- C6H12N5NaO5 (P-1): r2SCAN+rVV10 electron density-of-states effective mass 8.7 m_e, NC (300 K) 6.4e+20 cm^-3, energy separation between the two lowest conduction bands 0.00 eV, mh* 12 m_e, valence band DOS mass 12 m_e, effective density of states for holes at T = 300 K 1.1e+21 cm^-3
- AgBC4N4 (silver tetracyanoborate) (P-43m, no. 215): r2SCAN magnitude of e²qQ/h at the N site 3.62 MHz, highest nuclear quadrupole resonance frequency of nitrogen 2.72 MHz
- ScAgIn (P63/mmc, no. 194): r2SCAN Sc-3d N(EF) per eV per Sc atom 1.13, Ag-4d N(EF) per eV per Ag atom 0.080, In-5s N(EF) per eV per In atom 0.016, In-5p N(EF) per eV per In atom 0.45
- In2Ta3Se6 (P-6m2, no. 187): r2SCAN+rVV10 barycentre of the filled part of the Se 4p band referenced to the Fermi energy -3.60 eV